First-principles data

formula; space group; system; method; result
NiTcF6; P2_1/c; -; r2SCAN+U; theoretical smallest direct band-gap energy Eg,dir 3.24 eV
NaBeAs; P2_13; -; HSE06 hybrid DFT; theoretical smallest direct band-gap energy Eg,dir 2.15 eV
KNaZn2P2; P-3m1; -; HSE06 hybrid DFT; "theoretical smallest direct band-gap energy Eg,dir 1.73 eV; crystallographic density Dx 3.15 g/cm3; energy relative to the most stable decomposition products -1 meV/atom"
MgCN2; R-3m; -; HSE06 hybrid DFT; "theoretical smallest direct band-gap energy Eg,dir 5.87 eV; crystallographic density Dx 2.45 g/cm3; energy relative to the most stable decomposition products -267 meV/atom"
KMnHS; Cc; -; HSE06 hybrid DFT; theoretical smallest direct band-gap energy Eg,dir 3.74 eV
Lu3SbF12; Pm; -; HSE06 hybrid DFT; theoretical smallest direct band-gap energy Eg,dir 6.86 eV
SnB6; Pm-3m; no spin; GGA-PBE; theoretical smallest direct band-gap energy Eg,dir 1.05 eV
Ca2Cr2O5; Ima2; -; r2SCAN meta-GGA; theoretical smallest direct band-gap energy Eg,dir 0.70 eV